Computed values

cubic CrSn4 (space group Im-3m), on the lattice of CrAl4 | PBEsol | magnetic moment per atom: 0.3 μB per atom
tetragonal Cs2BeO2 (space group I4/mmm) | MACE-MPA-0 (machine-learned potential) | E_f: -1.8 eV per atom